* NiS (nickel sulphide) (#225): PBEsol+DMFT largest paramagnetic-state d-shell local moment at long times 0.195 μB, largest instantaneous d-electron local moment 1.087 μB, mass enhancement m*/m 1.536
* Hf<sub>2</sub>NbAlC<sub>4</sub> (#47): PBEsol+DMFT largest paramagnetic-state d-shell local moment at long times 0.078 μB, largest instantaneous d-electron local moment 1.629 μB, mass enhancement m*/m 1.012
* CoTi (#123), on the lattice of CoMn: PBEsol+DMFT largest paramagnetic-state d-shell local moment at long times 0.310 μB, largest instantaneous d-electron local moment 1.649 μB, mass enhancement m*/m 1.422
* HfV<sub>2</sub>WN<sub>4</sub> (#25): PBEsol+DMFT largest paramagnetic-state d-shell local moment at long times 0.350 μB, largest instantaneous d-electron local moment 1.711 μB, mass enhancement m*/m 1.357
* CdCu<sub>2</sub>O<sub>3</sub> (#59): PBEsol+DMFT largest paramagnetic-state d-shell local moment at long times 0.829 μB, largest instantaneous d-electron local moment 0.934 μB
* Hf2MoPt (Fm-3m): PBEsol+DMFT largest paramagnetic-state d-shell local moment at long times 0.027 μB, largest instantaneous d-electron local moment 1.640 μB, mass enhancement m*/m 1.022
* Y<sub>3</sub>Ru<sub>2</sub>Pt (#123), on the lattice of Y3Ru2Ni: PBEsol+DMFT largest paramagnetic-state d-shell local moment at long times 0.015 μB, largest instantaneous d-electron local moment 1.435 μB, mass enhancement m*/m 1.078
* ScNb2Zn (P4/mmm): PBEsol+DMFT largest paramagnetic-state d-shell local moment at long times 0.177 μB, largest instantaneous d-electron local moment 1.781 μB, mass enhancement m*/m 1.122
* TaMo<sub>2</sub>CrN<sub>2</sub> (#99): PBEsol+DMFT largest paramagnetic-state d-shell local moment at long times 2.368 μB, largest instantaneous d-electron local moment 2.853 μB
* FeZn<sub>3</sub>Te<sub>4</sub> (#111): PBEsol+DMFT largest paramagnetic-state d-shell local moment at long times 3.794 μB, largest instantaneous d-electron local moment 3.830 μB
* NbB<sub>4</sub> (#194): PBEsol+DMFT largest paramagnetic-state d-shell local moment at long times 0.090 μB, largest instantaneous d-electron local moment 1.690 μB, mass enhancement m*/m 1.060
* SrRhGa (P4/nmm), +0.75% biaxial strain in the (001) plane: PBEsol+DMFT largest paramagnetic-state d-shell local moment at long times 0.011 μB, largest instantaneous d-electron local moment 1.114 μB, mass enhancement m*/m 1.030